Calculated properties

crystal  case  functional  remark  non-dissociative adsorption energy (negative if bound) [eV]
amorphous SiO2 surface with an OH density of 4.1 nm⁻²  MoO2Cl2 adsorbed on a full inhibitor layer of tris(dimethylamino)(methyl)silane (bound by SiMe(NMe2)3 + H* → SiC5H15N2* + C2H7N; 1.4 per nm²), 1.45 nm² cell  rev-vdW-DF2//r2SCAN+rVV10  not checked against measurements; one patch of a glass that a learned potential made; the slab has a lower form  -0.49
amorphous Si3N4 with 4.3 NH2 and 4.3 NH per nm²  (benzene)(1,3-cyclohexadiene)ruthenium adsorbed on a full inhibitor layer of acetylacetone (enol) (bound by Hacac + NH2* → C5H7O2* + NH3; 3.4 per nm²), less one molecule per cell,, 1.16 nm² cell  r2SCAN+rVV10  not checked against measurements; one patch of a glass that a learned potential made; the slab has a lower form  -0.69
bare Mo(110)  (cyclopentadienyl)indium adsorbed, 1.12 nm² cell  r2SCAN+rVV10  the adsorbed molecule has a nearly broken bond  -2.71
clean Ru(0001) surface  bis(dimethylamino)dimethylsilane adsorbed, 1.01 nm² cell  optB88-vdW//r2SCAN+rVV10  not checked against measurements  -1.66
clean W(110) surface  H2 adsorbed on a full inhibitor layer of bis(dimethylamino)dimethylsilane (bound by SiMe2(NMe2)2 → SiC4H12N* + C2H6N*; 1.3 per nm²), 1.48 nm² cell  rev-vdW-DF2//r2SCAN+rVV10  r2SCAN+rVV10 missed its lab check on layers' densities and losses  -0.05
amorphous Al2O3 surface with an OH density of 7.2 nm⁻²  Mo(CO)6 adsorbed on a full inhibitor layer of CF3COOH (bound by CF3COOH + OH* → C2O2F3* + H2O; 3.6 per nm²), less one molecule per cell,, 1.11 nm² cell  optB88-vdW//r2SCAN+rVV10  not checked against measurements; one patch of a glass that a learned potential made; the slab has a lower form  -1.17
clean (001) surface of C54-type TiSi2  tetrakis(dimethylamido)hafnium adsorbed on a full inhibitor layer of bis(dimethylamino)dimethylsilane (bound by SiMe2(NMe2)2 → SiC4H12N* + C2H6N*; 1.3 per nm²), 1.57 nm² cell  r2SCAN+rVV10  not checked against measurements; the slab has a lower form  -0.69
TiN (100), bare  tricarbonyl(2,3-dimethylbutadiene)ruthenium adsorbed on a full inhibitor layer of butanethiol (bound by BuSH → C4H9S* + ½ H2; 5.6 per nm²), less one molecule per cell,, 1.78 nm² cell  rev-vdW-DF2//r2SCAN+rVV10  not checked against measurements; its electronic state is in doubt; the reference layer relaxed to a lower form  -0.39
hydroxylated m-ZrO2(-111) with 4.5 × 10¹⁴ bridging OH/cm²  tetrakis(dimethylamido)hafnium adsorbed on a full inhibitor layer of ethanol (bound by EtOH + OH* → C2H5O* + H2O; 4.5 per nm²), less one molecule per cell,, 1.33 nm² cell  HSE06-D3(BJ)//r2SCAN+rVV10  not checked against measurements; includes a rearrangement of the surface  -1.26
clean Cu(111) surface  tetrakis(tert-butoxo)hafnium adsorbed on a full inhibitor layer of acetylacetone (enol) (bound by Hacac → C5H7O2* + ½ H2; 2.7 per nm²), 1.48 nm² cell  optB88-vdW//r2SCAN+rVV10  not checked against measurements; the inhibitors move aside, over an unknown barrier  -1.08
amorphous MoO3 with 4.1 OH/nm² (model of the native oxide on Mo)  HfCl4 adsorbed on a full inhibitor layer of acetylacetone (enol) (bound by Hacac + OH* → C5H7O2* + H2O; 4.1 per nm²), less one molecule per cell,, 1.46 nm² cell  HSE06-D3(BJ)//r2SCAN+rVV10  not checked against measurements; a better pose may have been missed; one patch of a glass that a learned potential made; the inhibitor has turned some surface atoms into loose molecules, and may etch; the reference layer relaxed to a lower form  -0.98
amorphous TiO2 with 4.1 OH per nm²  tricarbonyl(2,3-dimethylbutadiene)ruthenium adsorbed, 1.46 nm² cell  ωB97M-V//r2SCAN+rVV10  not checked against measurements; its electronic state is in doubt; one patch of a glass that a learned potential made  -1.06
non-crystalline RuO2 skin on Ru(0001) carrying 3.8 OH groups per nm² (native oxide of ruthenium, modelled)  HfCl4 adsorbed on a full inhibitor layer of bis(dimethylamino)dimethylsilane (bound by SiMe2(NMe2)2 + H* → SiC4H12N* + C2H7N; 1.9 per nm²), less one molecule per cell,, 1.57 nm² cell  rev-vdW-DF2//r2SCAN+rVV10  not checked against measurements; its electronic state is in doubt; one patch of a glass that a learned potential made  -1.74
Co native oxide surface model: wurtzite CoO(0001), 5.7 OH/nm², all bridging  HfCl4 adsorbed on a full inhibitor layer of butanethiol (bound by BuSH + OH* → C4H9S* + H2O; 5.7 per nm²), less one molecule per cell,, 1.40 nm² cell  optB88-vdW//r2SCAN+rVV10  not checked against measurements; includes a rearrangement of the surface; this method nearly closes the oxide's gap  -0.89
amorphous HfO2 surface with an OH density of 6.7 nm⁻²  tetrakis(dimethylamido)hafnium adsorbed on a full inhibitor layer of 3-hexyne (bound by hexyne + H* → C6H11*; 2.5 per nm²), less one molecule per cell,, 1.19 nm² cell  rev-vdW-DF2//r2SCAN+rVV10  not checked against measurements; one patch of a glass that a learned potential made  -0.86
AlN(0001) with 3/4 ML NH2 and 1/4 ML NH3 on the top-layer Al atoms  (2,4-dimethylpentadienyl)(ethylcyclopentadienyl)ruthenium adsorbed, 1.00 nm² cell  HSE06-D3(BJ)//r2SCAN+rVV10  not checked against measurements; crowded by its periodic images; the polar slab has an unscreened field  -0.83
native copper oxide modeled as Cu2O(100) with 5.6 bridging OH nm⁻²  MoOCl4 adsorbed, 1.43 nm² cell  HSE06-D3(BJ)//r2SCAN+rVV10  not checked against measurements; an electron probably moves on adsorption; its electronic state is in doubt  -2.78
Si(100)-2×1:H, with a single H on every dimer atom  Mo(CO)6 adsorbed, 1.18 nm² cell  ωB97M-V//r2SCAN+rVV10  not checked against measurements  -0.51
NiAl (110), bare  HfCl4 adsorbed, 0.92 nm² cell  r2SCAN+rVV10  not checked against measurements  -1.55